Within DFT-r2SCAN, interstitial O at the Σ5 (210)[001] symmetric tilt grain boundary in fcc Cu (one O atom per 0.14 nm² of boundary, pulled along its normal at 0 K with the lateral lattice held, 30-site bicrystal 3.6 Å across at its narrowest with boundaries 12 Å apart, strain counted from the clean bicrystal's length, tension positive) (remark: a rearranged structure's, as it has already given way in part) is found to have a σnn(ε = 18%) of 10.0 GPa.